Simulation summary

Crystal, Method, Remark, Result, expt.
SiGe (Ge fraction 0.40625)/SiGe (Ge fraction 0.59375) interface grown on Si0.5Ge0.5(001), HSE06 with spin–orbit coupling, -, electron barrier from the first layer into the second 0.187 eV; hole barrier from the first layer into the second -0.156 eV; calculated first layer's gap 0.924 eV; calculated second layer's gap 0.955 eV, -
"F-43m GaAs(111)B on F-43m InP(111)A, fit 3", r2SCAN+rVV10 with HSE06 band edges, -, valence offset (film less substrate) 0.437 eV; conduction offset (film less substrate) 0.360 eV, the interface of InP with GaAs: conduction band offset = 0.43 eV (in size)
Pnma Sr2Ge(100) on Fm-3m KBr(110), r2SCAN+rVV10, -, work of separation 0.484 J/m²; shortest distance across 3.06 Å; interface dipole 0.260 eV, -
bcc W (110)/rhombohedral InSe (0001) interface, r2SCAN+rVV10 with HSE06 band edges, this method failed a lab check: a barrier's change between two metals on one substrate, electron barrier 0.837 eV; hole barrier 0.287 eV, -